Simulation summary

r²SCAN gives LiSn [I2$_1$3, no. 199] an E$_{form}$ of -0.3 eV/atom. Measurements on LiSn (ζ) find a formation enthalpy of -70.2 kJ/mol, or -0.364 eV/atom.
r²SCAN gives Ag$_2$Hg [Immm, no. 71] a net spin moment of 0.0 μ_B/atom.
GGA-PBEsol predicts that LiCu$_2$As [Fm-3m, no. 225] has a ρ of 6.85 g/cm3 and a DOS at E$_F$ of 0.09 per eV per atom.
r²SCAN gives BaRh3Ga2 [P6/mmm] a ρ of 8.85 g/cm3, an energy relative to competing phases of -46 meV atom⁻¹, an E$_{coh}$ of 4.67 eV/atom and a DOS at E$_F$ of 0.39 per eV per atom.
r²SCAN+U predicts that SrNiCo2O6 [C2/m] has a net spin moment of 0.0 μ_B/atom.
r²SCAN+rVV10 gives Ac$_2$GeCl$_2$ [P-3m1, no. 164] an E$_{form}$ of -2.0 eV/atom.
HSE06 gives CsAu$_2$Bi [P4/nmm, no. 129] a computed energy band gap of 0.9 eV.
r²SCAN+rVV10 gives lithium trifluoroberyllate [R-3, no. 148] a net spin moment of 0.0 μ_B/atom.
r²SCAN gives DyBO3 [P212121] (remark: 4f levels left out) a computed energy band gap of 5.8 eV.
r²SCAN, of the electrons alone, at long wavelengths gives Lu$_4$B$_6$O$_{15}$ [R3, no. 146] an optical index n of 1.631 and an optical birefringence of 0.043.
r²SCAN predicts that Be(OH)F [Cc, no. 9] (remark: without LO-TO splitting) has a maximum zone-center phonon frequency (no LO-TO splitting) of 3663 cm-1.
r²SCAN gives CsZnGa6 [R-3m] a root-mean-square Fermi speed ⟨v_F²⟩^(1/2) of 4.64 10⁵ m/s and a middle plasma frequency divided by the lowest of 1.9.
r²SCAN, of the electrons alone gives NbO$_2$(OCN) [P2$_1$/m, no. 11] an optical birefringence of 0.316 and an optical index n of 1.937.
r²SCAN+rVV10 predicts that Li2BaSnSe4 [I-42m] has a ρ of 4.54 g/cm3, an energy relative to competing phases of -35 meV atom⁻¹ and an E$_{coh}$ of 3.83 eV/atom.
r²SCAN gives CaPd$_2$As$_2$ [I4/mmm, no. 139] an electrical resistivity due to phonon scattering at 300 K in the direction of highest conductivity, calculated with r²SCAN of 16.42 μΩ-cm.
r²SCAN+rVV10 predicts that ordered chalcopyrite zinc tin phosphide has a net spin moment of 0.0 μ_B/atom.